Simulation summary

r2SCAN+D3(BJ) gives C6H4F4Br2Bi2 in P-1, No. 2 (remark: doubtful) a reciprocal of the direction-averaged inverse hole effective mass of 1.800 mₑ.